Formula	Symmetry	Theory	Bulk over shear modulus	Longitudinal sound speed [km/s]	Transverse sound speed [km/s]	Mean sound speed [km/s]	Debye temperature [K]	Minimum lattice thermal conductivity [W/(m K)]
Rb4Mg3H10	Cmce	r²SCAN	1.38	4.20	2.55	2.82	329	0.79